First-principles data

reaction Ru(Me-amd)2(CO)2* + O* → Ru(CH3NC(CH3)NCH2)(Me-amd)(CO)2* + OH* on Ru(0001), Me-amd: N,N'-dimethylacetamidinate
functional: r²SCAN+rVV10//rev-vdW-DF2
remark: the same calculation in rev-vdW-DF2 missed its lab check
activation energy relative to the separately adsorbed reactants: 1.69 eV